Calculated properties

crystal, space group, theory, highest principal lattice thermal conductivity (LTC) at 300 K from an r2SCAN phonon BTE calculation [W/m-K]
LaTiSbO6, "P312, #149", r²SCAN, 5.30